Relaxed structures from a DFT study of CH3O adsorbed on Rh(211) precovered with 1.7 (EtCp) per nm²

They can include metastable forms and reference structures, such as a clean host or a free molecule. Learned potentials proposed many of the starting structures, and made any amorphous part.

A slab (C22H30ORh120), relaxed in rev-vdW-DF2 with the first 60 atoms held:
173
Lattice="13.4753 0 0 -2.6951 13.2031 0 0 0 25" pbc="T T F"
Rh 6.738 0 6
Rh -0.27 1.32 6
Rh 6.199 2.641 6
Rh -0.808 3.961 6
Rh 5.66 5.281 6
Rh -1.347 6.601 6
Rh 5.121 7.922 6
Rh -1.887 9.242 6
Rh 4.582 10.562 6
Rh -2.426 11.883 6
Rh 2.156 0.44 6.778
Rh 8.624 1.76 6.778
Rh 1.617 3.081 6.778
Rh 8.085 4.401 6.778
Rh 1.078 5.721 6.778
Rh 7.546 7.042 6.778
Rh 0.539 8.362 6.778
Rh 7.007 9.682 6.778
Rh 0 11.002 6.778
Rh 6.468 12.323 6.778
Rh 11.05 0.88 7.556
Rh 4.043 2.2 7.556
Rh 10.511 3.521 7.556
Rh 3.504 4.841 7.556
Rh 9.972 6.161 7.556
Rh 2.965 7.482 7.556
Rh 9.433 8.802 7.556
Rh 2.426 10.122 7.556
Rh 8.894 11.443 7.556
Rh 1.887 12.763 7.556
Rh 0 0 8.334
Rh 6.468 1.32 8.334
Rh -0.539 2.641 8.334
Rh 5.929 3.961 8.334
Rh -1.078 5.281 8.334
Rh 5.39 6.601 8.334
Rh -1.617 7.922 8.334
Rh 4.851 9.242 8.334
Rh -2.156 10.562 8.334
Rh 4.312 11.883 8.334
Rh 8.894 0.44 9.112
Rh 1.887 1.76 9.112
Rh 8.355 3.081 9.112
Rh 1.347 4.401 9.112
Rh 7.816 5.721 9.112
Rh 0.808 7.042 9.112
Rh 7.277 8.362 9.112
Rh 0.27 9.682 9.112
Rh 6.738 11.002 9.112
Rh -0.269 12.323 9.112
Rh 4.312 0.88 9.89
Rh 10.78 2.2 9.89
Rh 3.773 3.521 9.89
Rh 10.241 4.841 9.89
Rh 3.234 6.161 9.89
Rh 9.702 7.482 9.89
Rh 2.695 8.802 9.89
Rh 9.163 10.122 9.89
Rh 2.156 11.443 9.89
Rh 8.624 12.763 9.89
Rh 4.027 13.198 10.649
Rh 13.186 1.321 10.661
Rh 6.177 2.648 10.659
Rh 12.653 3.96 10.661
Rh 5.647 5.28 10.662
Rh 12.12 6.597 10.66
Rh 5.104 7.917 10.669
Rh 11.57 9.238 10.66
Rh 4.566 10.554 10.65
Rh 11.031 11.879 10.658
Rh 2.134 0.447 11.394
Rh 8.592 1.757 11.4
Rh 1.594 3.085 11.419
Rh 8.069 4.42 11.421
Rh 1.066 5.707 11.417
Rh 7.532 7.031 11.425
Rh 0.522 8.35 11.399
Rh 6.984 9.678 11.426
Rh -0.02 10.998 11.387
Rh 6.443 12.303 11.418
Rh 11.055 0.872 12.189
Rh 4.044 2.202 12.231
Rh 10.51 3.534 12.197
Rh 3.506 4.834 12.196
Rh 9.976 6.166 12.184
Rh 2.973 7.469 12.206
Rh 9.432 8.809 12.211
Rh 2.422 10.132 12.21
Rh 8.892 11.438 12.184
Rh 1.882 12.771 12.169
Rh 6.452 1.326 13.011
Rh -0.54 2.645 13.033
Rh 5.926 3.968 13.024
Rh 12.393 5.292 13.036
Rh 5.385 6.591 13.028
Rh -1.618 7.933 13.025
Rh 4.849 9.244 13.035
Rh -2.156 10.565 13.042
Rh 4.302 11.877 13.016
Rh -2.695 13.198 13.033
Rh 8.856 0.458 13.675
Rh 1.871 1.719 13.682
Rh 8.33 3.046 13.669
Rh 0.781 7.071 13.682
Rh 7.25 8.355 13.67
Rh 0.25 9.698 13.696
Rh -0.313 12.305 13.683
Rh 1.288 4.394 13.817
Rh 6.668 11.011 13.839
Rh 7.768 5.702 13.886
Rh 10.734 2.191 14.399
Rh 9.71 7.467 14.439
Rh 2.639 8.826 14.419
Rh 8.552 12.77 14.448
Rh 4.279 0.856 14.455
Rh 3.703 3.488 14.479
Rh 10.196 4.796 14.483
Rh 3.16 6.157 14.481
Rh 9.09 10.119 14.464
Rh 2.127 11.42 14.463
H 6.937 0.068 16.007
C 1.394 4.434 15.967
C 7.718 4.967 15.967
C 7.704 6.399 16.01
C 6.829 11.132 15.999
O 2.19 12.814 15.997
H 6.839 4.329 16.074
H -1.01 6.836 16.082
H 6.806 7.005 16.135
H 0.35 4.233 16.237
H 11.989 1.868 16.317
C 2.45 3.437 16.256
C 9.086 4.524 16.309
C 2.006 5.751 16.267
C 9.057 6.88 16.35
H 4.286 8.303 16.262
C 7.875 10.123 16.265
H 5.791 10.946 16.3
C 7.47 12.44 16.28
H 2.228 2.405 16.532
C 9.114 10.793 16.544
H 9.589 0.116 16.573
C 3.663 4.129 16.579
C 3.39 5.575 16.616
C 9.898 5.689 16.552
H 1.408 6.616 16.552
H 7.626 9.11 16.575
C 8.868 12.244 16.571
H 9.286 3.542 16.743
C 3.404 13.072 16.701
H -2.671 13.107 16.798
H 9.2 7.763 16.983
H 9.987 10.347 17.027
H 4.519 3.686 17.094
C -1.389 6.876 17.118
H 11.578 7.846 17.237
C 12.072 1.438 17.343
H 11.678 4.748 17.267
H 5.286 6.241 17.325
C 4.003 7.989 17.288
H 3.647 12.196 17.327
C 9.813 13.181 17.279
H 5.954 0.749 17.353
C 11.145 5.705 17.394
C 4.223 6.49 17.476
H 2.952 8.273 17.454
H 11.099 1.556 17.845
H -0.536 6.859 17.812
H 12.81 2.047 17.886
H 4.617 8.569 17.996
H 9.949 12.801 18.312
H 10.826 5.739 18.456
H 4.008 6.225 18.531

A slab (C22H30ORh120), relaxed in rev-vdW-DF2 with the first 60 atoms held:
173
Lattice="13.4753 0 0 -2.6951 13.2031 0 0 0 25" pbc="T T F"
Rh 6.738 0 6
Rh -0.27 1.32 6
Rh 6.199 2.641 6
Rh -0.808 3.961 6
Rh 5.66 5.281 6
Rh -1.347 6.601 6
Rh 5.121 7.922 6
Rh -1.887 9.242 6
Rh 4.582 10.562 6
Rh -2.426 11.883 6
Rh 2.156 0.44 6.778
Rh 8.624 1.76 6.778
Rh 1.617 3.081 6.778
Rh 8.085 4.401 6.778
Rh 1.078 5.721 6.778
Rh 7.546 7.042 6.778
Rh 0.539 8.362 6.778
Rh 7.007 9.682 6.778
Rh 0 11.002 6.778
Rh 6.468 12.323 6.778
Rh 11.05 0.88 7.556
Rh 4.043 2.2 7.556
Rh 10.511 3.521 7.556
Rh 3.504 4.841 7.556
Rh 9.972 6.161 7.556
Rh 2.965 7.482 7.556
Rh 9.433 8.802 7.556
Rh 2.426 10.122 7.556
Rh 8.894 11.443 7.556
Rh 1.887 12.763 7.556
Rh 0 0 8.334
Rh 6.468 1.32 8.334
Rh -0.539 2.641 8.334
Rh 5.929 3.961 8.334
Rh -1.078 5.281 8.334
Rh 5.39 6.601 8.334
Rh -1.617 7.922 8.334
Rh 4.851 9.242 8.334
Rh -2.156 10.562 8.334
Rh 4.312 11.883 8.334
Rh 8.894 0.44 9.112
Rh 1.887 1.76 9.112
Rh 8.355 3.081 9.112
Rh 1.347 4.401 9.112
Rh 7.816 5.721 9.112
Rh 0.808 7.042 9.112
Rh 7.277 8.362 9.112
Rh 0.27 9.682 9.112
Rh 6.738 11.002 9.112
Rh -0.269 12.323 9.112
Rh 4.312 0.88 9.89
Rh 10.78 2.2 9.89
Rh 3.773 3.521 9.89
Rh 10.241 4.841 9.89
Rh 3.234 6.161 9.89
Rh 9.702 7.482 9.89
Rh 2.695 8.802 9.89
Rh 9.163 10.122 9.89
Rh 2.156 11.443 9.89
Rh 8.624 12.763 9.89
Rh 5.11 7.922 10.649
Rh 13.196 1.318 10.664
Rh 6.182 2.635 10.661
Rh 12.651 3.953 10.662
Rh 5.639 5.278 10.661
Rh 12.106 6.599 10.656
Rh 11.574 9.24 10.654
Rh 4.563 10.563 10.663
Rh 11.032 11.883 10.669
Rh 4.028 13.198 10.66
Rh 2.142 0.448 11.413
Rh 8.614 1.743 11.405
Rh 1.61 3.069 11.415
Rh 8.065 4.397 11.392
Rh 1.053 5.705 11.397
Rh 7.517 7.06 11.429
Rh 0.516 8.355 11.389
Rh 6.983 9.671 11.434
Rh -0.022 11.007 11.397
Rh 6.446 12.319 11.426
Rh 11.057 0.877 12.191
Rh 4.043 2.207 12.196
Rh 10.52 3.515 12.192
Rh 3.503 4.849 12.236
Rh 9.966 6.174 12.193
Rh 2.965 7.474 12.171
Rh 9.43 8.807 12.183
Rh 2.425 10.103 12.21
Rh 8.894 11.452 12.218
Rh 1.89 12.775 12.203
Rh 0.003 0.004 13.039
Rh 6.467 1.328 13.028
Rh -0.529 2.641 13.035
Rh 5.921 3.956 13.023
Rh 12.393 5.289 13.033
Rh 5.381 6.599 13.01
Rh 11.851 7.933 13.037
Rh 4.839 9.238 13.012
Rh -2.156 10.557 13.027
Rh 4.303 11.892 13.041
Rh 8.32 3.099 13.668
Rh 1.316 4.43 13.683
Rh 7.789 5.689 13.667
Rh 0.757 7.045 13.68
Rh 0.252 9.667 13.695
Rh 6.713 10.996 13.672
Rh -0.281 12.29 13.681
Rh 8.827 0.443 13.823
Rh 1.836 1.74 13.827
Rh 7.22 8.342 13.899
Rh 10.196 4.833 14.398
Rh 9.164 10.105 14.444
Rh 2.105 11.397 14.416
Rh 4.262 0.842 14.476
Rh 10.701 2.211 14.458
Rh 3.7 3.519 14.473
Rh 3.18 6.175 14.458
Rh 9.653 7.437 14.475
Rh 2.651 8.809 14.467
Rh 8.552 12.765 14.479
C 8.945 0.542 15.976
C 1.986 1.755 15.982
H 6.492 4.125 16.045
O 3.085 7.521 16.048
C 7.181 7.588 15.98
C 7.155 9.018 16.034
H -1.481 9.343 16.003
H 6.303 6.952 16.099
H 6.245 9.602 16.187
H 7.907 0.326 16.259
C 3.068 0.787 16.275
H 0.953 1.521 16.262
C 9.538 1.87 16.254
C 2.566 3.088 16.269
C 8.555 7.154 16.305
C 7.324 12.771 16.265
H 11.155 4.578 16.428
C 8.511 9.509 16.356
H 8.928 2.736 16.514
C 9.365 8.322 16.545
C 11.23 0.283 16.562
C 4.268 1.512 16.577
C 10.931 1.725 16.587
C 3.962 2.95 16.599
H 1.953 3.944 16.56
H 7.102 11.756 16.586
H 0.172 12.96 16.573
H 8.767 6.171 16.733
H 1.109 7.128 16.657
H 12.794 2.731 16.899
C -1.86 9.45 17.033
H 8.658 10.391 16.989
H 5.146 1.089 17.068
C 6.279 3.898 17.104
C 2.112 7.334 17.074
H 11.146 10.444 17.105
H 9.408 13.066 17.066
H 4.392 4.963 17.173
H 6.691 2.899 17.319
H 11.125 7.352 17.262
C 11.788 2.704 17.351
C 4.776 3.95 17.379
C 11.241 4.123 17.444
C 10.628 8.331 17.365
H 6.814 4.625 17.735
H 2.419 6.486 17.712
H 2.062 8.246 17.693
H -1.001 9.429 17.721
H 10.248 4.154 17.919
H 11.917 4.771 18.021
H 11.927 2.302 18.374
H 10.327 8.417 18.429
H 4.6 3.759 18.457

A slab (C22H30ORh120), relaxed in rev-vdW-DF2 with the first 60 atoms held:
173
Lattice="13.4753 0 0 -2.6951 13.2031 0 0 0 25" pbc="T T F"
Rh 6.738 0 6
Rh -0.27 1.32 6
Rh 6.199 2.641 6
Rh -0.808 3.961 6
Rh 5.66 5.281 6
Rh -1.347 6.601 6
Rh 5.121 7.922 6
Rh -1.887 9.242 6
Rh 4.582 10.562 6
Rh -2.426 11.883 6
Rh 2.156 0.44 6.778
Rh 8.624 1.76 6.778
Rh 1.617 3.081 6.778
Rh 8.085 4.401 6.778
Rh 1.078 5.721 6.778
Rh 7.546 7.042 6.778
Rh 0.539 8.362 6.778
Rh 7.007 9.682 6.778
Rh 0 11.002 6.778
Rh 6.468 12.323 6.778
Rh 11.05 0.88 7.556
Rh 4.043 2.2 7.556
Rh 10.511 3.521 7.556
Rh 3.504 4.841 7.556
Rh 9.972 6.161 7.556
Rh 2.965 7.482 7.556
Rh 9.433 8.802 7.556
Rh 2.426 10.122 7.556
Rh 8.894 11.443 7.556
Rh 1.887 12.763 7.556
Rh 0 0 8.334
Rh 6.468 1.32 8.334
Rh -0.539 2.641 8.334
Rh 5.929 3.961 8.334
Rh -1.078 5.281 8.334
Rh 5.39 6.601 8.334
Rh -1.617 7.922 8.334
Rh 4.851 9.242 8.334
Rh -2.156 10.562 8.334
Rh 4.312 11.883 8.334
Rh 8.894 0.44 9.112
Rh 1.887 1.76 9.112
Rh 8.355 3.081 9.112
Rh 1.347 4.401 9.112
Rh 7.816 5.721 9.112
Rh 0.808 7.042 9.112
Rh 7.277 8.362 9.112
Rh 0.27 9.682 9.112
Rh 6.738 11.002 9.112
Rh -0.269 12.323 9.112
Rh 4.312 0.88 9.89
Rh 10.78 2.2 9.89
Rh 3.773 3.521 9.89
Rh 10.241 4.841 9.89
Rh 3.234 6.161 9.89
Rh 9.702 7.482 9.89
Rh 2.695 8.802 9.89
Rh 9.163 10.122 9.89
Rh 2.156 11.443 9.89
Rh 8.624 12.763 9.89
Rh 13.198 1.315 10.66
Rh 6.181 2.636 10.669
Rh 12.648 3.957 10.659
Rh 5.643 5.273 10.653
Rh 12.109 6.597 10.658
Rh 5.107 7.917 10.65
Rh 11.569 9.243 10.661
Rh 4.559 10.569 10.662
Rh 11.036 11.882 10.661
Rh 4.029 13.201 10.662
Rh 2.146 0.426 11.416
Rh 8.609 1.75 11.425
Rh 1.6 3.069 11.398
Rh 8.062 4.396 11.425
Rh 1.058 5.716 11.386
Rh 7.523 7.022 11.417
Rh 0.517 8.369 11.392
Rh 6.977 9.679 11.4
Rh -0.021 11.008 11.418
Rh 6.451 12.342 11.421
Rh 11.054 0.885 12.185
Rh 4.051 2.189 12.208
Rh 10.51 3.527 12.211
Rh 3.498 4.854 12.214
Rh 9.971 6.156 12.184
Rh 2.962 7.49 12.172
Rh 9.437 8.794 12.19
Rh 2.428 10.12 12.238
Rh 8.893 11.457 12.197
Rh 1.89 12.755 12.198
Rh -0.003 0.011 13.035
Rh 6.463 1.31 13.027
Rh -0.538 2.652 13.027
Rh 5.926 3.964 13.034
Rh -1.079 5.282 13.042
Rh 5.381 6.599 13.018
Rh -1.616 7.916 13.032
Rh 4.838 9.245 13.012
Rh -2.154 10.566 13.035
Rh 4.308 11.889 13.024
Rh 1.861 1.788 13.682
Rh 8.328 3.074 13.67
Rh 1.325 4.411 13.694
Rh 0.764 7.023 13.677
Rh 7.243 8.381 13.674
Rh 0.252 9.643 13.679
Rh 6.715 10.968 13.668
Rh 7.747 5.731 13.836
Rh -0.329 12.319 13.816
Rh 8.846 0.42 13.887
Rh 10.788 2.187 14.439
Rh 3.717 3.547 14.421
Rh 9.634 7.489 14.447
Rh 9.12 10.115 14.4
Rh 4.238 0.875 14.484
Rh 10.166 4.839 14.466
Rh 3.19 6.139 14.467
Rh 2.652 8.769 14.459
Rh 2.087 11.409 14.48
Rh 8.582 12.719 14.482
C 8.78 1.113 16.011
C 7.898 5.859 15.996
O 3.073 7.489 16.044
C -0.226 12.352 15.966
C 6.107 12.884 15.97
H 0.065 1.584 16.079
H 7.878 1.714 16.136
H 5.233 12.241 16.076
H -1.269 12.149 16.236
C 3.08 0.465 16.267
C 10.13 1.603 16.349
H 5.332 3.024 16.273
C 8.939 4.846 16.263
H 6.856 5.683 16.29
C 8.543 7.165 16.277
H 10.373 9.787 16.325
C 0.831 11.356 16.256
C 7.478 12.45 16.31
C 10.18 5.511 16.545
H 0.606 10.323 16.529
C 4.463 0.29 16.62
C 10.978 0.417 16.551
H 2.481 1.33 16.552
H 8.685 3.833 16.57
C 9.939 6.963 16.571
H 7.965 8.045 16.566
C 2.043 12.048 16.583
H 1.105 7.078 16.662
H 7.683 11.47 16.747
H -1.597 7.818 16.802
H 10.267 2.488 16.981
H 11.047 5.061 17.035
C -0.315 1.619 17.115
C 2.107 7.297 17.073
H 2.9 11.605 17.096
H 12.644 2.585 17.235
H 6.358 0.964 17.324
C 5.064 2.705 17.302
C 10.887 7.895 17.284
C 10.458 9.357 17.349
H 10.072 12.691 17.26
C 12.227 0.441 17.39
C 5.294 1.206 17.48
H 4.013 2.981 17.48
H 2.423 6.454 17.711
H 2.053 8.212 17.691
H 0.538 1.609 17.81
H 9.488 9.479 17.855
H 11.202 9.962 17.89
H 5.682 3.286 18.003
H 11.021 7.512 18.316
H 11.91 0.471 18.453
H 5.086 0.935 18.535
